Within r2SCAN meta-GGA, Ta4NbGe3 (I4/mcm) is found to have a compression modulus of 206 GPa. La2CuIn3 (P3m1) was studied in r2SCAN meta-GGA, where its compression modulus equals 59 GPa. GdBiCr2O8 (I-4m2) was studied in r2SCAN+rVV10, where its compression modulus equals 131 GPa. Ti2W (P-3m1) was studied in GGA-PBEsol, where its compression modulus equals 173 GPa. Ni5Al6 (Immm) was studied in r2SCAN meta-GGA, where its compression modulus equals 158 GPa. Within r2SCAN meta-GGA, Zn15OsO16 (P1) is found to have a compression modulus of 134 GPa. AgCuGeSe3 (Cc) was studied in r2SCAN meta-GGA, where its compression modulus equals 59 GPa. Within r2SCAN meta-GGA, Ru5CuAl6 (Immm) is found to have a compression modulus of 204 GPa. Within r2SCAN meta-GGA, Sc16PdCu32Ga15 (Im-3m) is found to have a compression modulus of 120 GPa. Within r2SCAN+rVV10, Ag2GeTeS2 (Cmc21) is found to have a compression modulus of 55 GPa. Cu5Au6 (Immm) was studied in r2SCAN meta-GGA, where its compression modulus equals 141 GPa. Within r2SCAN+rVV10, Na15Ba12WAs16 (P1) is found to have a compression modulus of 31 GPa. Within r2SCAN meta-GGA, Aurivillius-phase lead bismuth niobate (Cmc21) is found to have a compression modulus of 66 GPa. Within r2SCAN meta-GGA, Ca5Co3Si4O16 (P-1) is found to have a compression modulus of 112 GPa. Mn5Rh6Al (Cmmm) was studied in r2SCAN meta-GGA, where its compression modulus equals 182 GPa. Within r2SCAN meta-GGA, TaRhGa (P-62m) is found to have a compression modulus of 219 GPa. Within r2SCAN meta-GGA, Ti5Cu3 (P4/mmm) is found to have a compression modulus of 134 GPa. Sc3Zr2In3 (Immm) was studied in r2SCAN meta-GGA, where its compression modulus equals 79 GPa. Be2TeSe (I-42d) was studied in r2SCAN meta-GGA, where its compression modulus equals 68 GPa. Within r2SCAN+rVV10, TaNi2Te3 (P21/m) is found to have a compression modulus of 38 GPa. Ca3AuSn3 (C2/m) was studied in r2SCAN meta-GGA, where its compression modulus equals 50 GPa. Within r2SCAN+U, Pt2AlCrO8 (Immm) is found to have a compression modulus of 243 GPa. Sc4AuS2 (Cmcm) was studied in r2SCAN meta-GGA, where its compression modulus equals 97 GPa. Zr3GeO8 (I-42m) was studied in r2SCAN meta-GGA, where its compression modulus equals 219 GPa. TiP-type zirconium monoarsenide was studied in r2SCAN meta-GGA, where its compression modulus equals 126 GPa. Within r2SCAN+rVV10, Ba2MoO5 (Pnma) is found to have a compression modulus of 94 GPa. Within r2SCAN+rVV10, CuGeAs2 (I-42d) is found to have a compression modulus of 79 GPa. Within r2SCAN meta-GGA, Ti4Zn3Al (Pmmm) is found to have a compression modulus of 115 GPa. Within GGA-PBEsol, Sr2ZnS3 (Pnma) is found to have a compression modulus of 54 GPa. SnV6O12 (R-3) was studied in r2SCAN meta-GGA, where its compression modulus equals 222 GPa. SrSe3 (P-421m) was studied in r2SCAN meta-GGA, where its compression modulus equals 37 GPa. Gd3RuO7 (Cmcm) was studied in r2SCAN+rVV10, where its compression modulus equals 151 GPa.